1. Rh4PtZn2Ga (P4/mmm): r2SCAN mean Bader charge (Rh) -0.32 e, mean Bader charge (Pt) -0.41 e, mean Bader charge (Zn) 0.52 e, mean Bader charge (Ga) 0.67 e
2. Ti5MnCo4 (P4/mmm): r2SCAN mean Bader charge (Ti) 1.29 e, mean Bader charge (Mn) -1.23 e, mean Bader charge (Co) -1.30 e
3. La6Ag2In (Immm): r2SCAN mean Bader charge (La) 0.77 e, mean Bader charge (Ag) -1.40 e, mean Bader charge (In) -1.84 e
4. BiSiF7 (P21): r2SCAN mean Bader charge (Bi) 2.38 e, mean Bader charge (Si) 3.42 e, mean Bader charge (F) -0.83 e
5. SrRu2Ge2 (I4/mmm): r2SCAN mean Bader charge (Sr) 1.41 e, mean Bader charge (Ru) -0.54 e, mean Bader charge (Ge) -0.17 e
6. Sr2TiPd4Sb3 (P-4m2): r2SCAN mean Bader charge (Sr) 1.41 e, mean Bader charge (Ti) 1.24 e, mean Bader charge (Pd) -0.85 e, mean Bader charge (Sb) -0.22 e
7. La4SbAs2S (Imma): r2SCAN+rVV10 mean Bader charge (La) 1.64 e, mean Bader charge (Sb) -1.61 e, mean Bader charge (As) -1.74 e, mean Bader charge (S) -1.46 e
8. CsPbAcSe3 (P21/m): r2SCAN+rVV10 mean Bader charge (Cs) 0.81 e, mean Bader charge (Pb) 0.68 e, mean Bader charge (Ac) 1.99 e, mean Bader charge (Se) -1.16 e
9. Ta6MnAl (Pm-3): r2SCAN mean Bader charge (Ta) 0.07 e, mean Bader charge (Mn) -0.50 e, mean Bader charge (Al) 0.05 e
10. Tl2PbSiO4 (Pmn21): r2SCAN+rVV10 mean Bader charge (Tl) 0.69 e, mean Bader charge (Pb) 1.35 e, mean Bader charge (Si) 3.29 e, mean Bader charge (O) -1.50 e
11. Sc2RhCu (Fm-3m): r2SCAN mean Bader charge (Sc) 1.54 e, mean Bader charge (Rh) -2.00 e, mean Bader charge (Cu) -1.08 e
12. Mg4Pd5Ag (P4/mmm): r2SCAN mean Bader charge (Mg) 1.58 e, mean Bader charge (Pd) -1.27 e, mean Bader charge (Ag) -0.01 e